When NbAs2 (space group C2/m) is calculated with r2SCAN meta-GGA, the energy released on N<sub>2</sub> uptake is 1.70 eV per molecule and the first-step gravimetric N<sub>2</sub> capacity is 5.8 %.
When orthorhombic Sr<sub>2</sub>PtGe (space group No. 38) is calculated with r²SCAN+rVV10, the energy released on N<sub>2</sub> uptake is 2.75 eV per molecule.
When orthorhombic Li<sub>2</sub>Pt<sub>5</sub>Al (space group No. 71) is calculated with r2SCAN meta-GGA, the energy released on N<sub>2</sub> uptake is 1.68 eV per molecule and the first-step gravimetric N<sub>2</sub> capacity is 1.4 %.
We ran r2SCAN meta-GGA on C15 LaPt<sub>2</sub> and found that its energy released on N<sub>2</sub> uptake is 3.03 eV per molecule and its first-step gravimetric N<sub>2</sub> capacity is 0.4 %.
We ran r2SCAN meta-GGA on NbGeAs (space group P4/nmm) and found that its energy released on N<sub>2</sub> uptake is 2.66 eV per molecule and its first-step gravimetric N<sub>2</sub> capacity is 2.9 %.
We ran r2SCAN meta-GGA on orthorhombic Zr<sub>2</sub>Rh<sub>3</sub>Si<sub>4</sub> (space group No. 64) and found that its energy released on N<sub>2</sub> uptake is 4.22 eV per molecule and its first-step gravimetric N<sub>2</sub> capacity is 4.3 %.